DFT results

1. hafnium zirconium oxide (HfZr3O8) (space group Amm2), -3% equibiaxial strain in (001): PBE strain energy 37.73 meV atom⁻¹, average in-plane stress (σxx + σyy)/2 (tensile > 0) -17.93 GPa
2. CuAu-ordered Ga2PAs, -3% equibiaxial strain in (001): PBE+SOC strain energy 16.16 meV atom⁻¹, average in-plane stress (σxx + σyy)/2 (tensile > 0) -3.970 GPa
3. Pd (space group Fm-3m), -1% equibiaxial strain in (001): GFN1-xTB (tight binding) strain energy -0.188 meV atom⁻¹, average in-plane stress (σxx + σyy)/2 (tensile > 0) -0.248 GPa
4. Ga3AlN4 (space group Cm), -2.4% uniaxial strain along [001]: PBEsol strain energy 6.001 meV atom⁻¹, tension-positive uniaxial stress -7.042 GPa
5. cobalt palladium nickel germanide (Co2PdNiGe4) (space group Pm), +1% [010] uniaxial strain: PET-OMat-S (machine-learned potential) strain energy 0.219 meV atom⁻¹, tension-positive uniaxial stress 0.483 GPa
6. LaSb5O12 (space group R-3m), +2.4% biaxial strain parallel to (0001), zero out-of-plane strain: revPBE strain energy 10.51 meV atom⁻¹, average in-plane stress (σxx + σyy)/2 (tensile > 0) 4.327 GPa
7. ScMn6Ge6 (space group P6/mmm), +2% uniaxial strain along [1-100]: PET-OMat-S (machine-learned potential) strain energy 4.024 meV atom⁻¹, tension-positive uniaxial stress 4.520 GPa
8. Rb2KVF6 (space group Fm-3m), -2.4% uniaxial strain along [111]: PET-OMat-S (machine-learned potential) strain energy 0.958 meV atom⁻¹, tension-positive uniaxial stress -0.687 GPa
9. barium strontium zirconium oxide (BaSrZr2O6) (space group Pmm2), +1.5% biaxial strain parallel to (001), zero out-of-plane strain: PBE strain energy 7.218 meV atom⁻¹, average in-plane stress (σxx + σyy)/2 (tensile > 0) 4.987 GPa
10. calcium fluoride (CaF2) (space group Fm-3m), +1.2% equibiaxial strain in (001): rev-vdW-DF2 strain energy 2.245 meV atom⁻¹, average in-plane stress (σxx + σyy)/2 (tensile > 0) 2.091 GPa
11. Mg2Zn2Si4P3N5 (space group P1), -2% uniaxial strain along [100]: PET-OMat-S (machine-learned potential) strain energy 4.200 meV atom⁻¹, tension-positive uniaxial stress -4.776 GPa
12. indium aluminum phosphide (InAl2P3) (space group Cmc21), -2.25% biaxial strain parallel to (001), zero out-of-plane strain: GFN1-xTB (tight binding) strain energy 12.76 meV atom⁻¹, average in-plane stress (σxx + σyy)/2 (tensile > 0) -4.179 GPa
13. GeTe, 2D sheet, in-plane εxx = εyy = +1%: WC strain energy 1.515 meV atom⁻¹, mean normal membrane stress (tension positive) 0.597 N/m
14. intermetallic Ag2InSn (space group Cmmm), -2% equibiaxial strain in (010): PET-MAD-S 1.6 (machine-learned potential) strain energy 6.186 meV atom⁻¹, average in-plane stress (σxx + σyy)/2 (tensile > 0) -2.463 GPa
15. β-SbO2 (space group C2/c), +1.6% uniaxial strain along [001]: PBEsol+D3(BJ) strain energy 1.551 meV atom⁻¹, tension-positive uniaxial stress 2.446 GPa
16. scandium indium aluminum oxide (ScIn2AlO6) (space group Cm), +1% equibiaxial strain in (010): LDA strain energy 2.409 meV atom⁻¹, average in-plane stress (σxx + σyy)/2 (tensile > 0) 3.385 GPa